Computed values

formula & method & energy of the lowest plasmon for the best-conducting or the mean polarisation [eV] \\
\hline
AlB2-type LuSi2 & r²SCAN+rVV10, for the best-conducting or the mean polarisation & 16.97 \\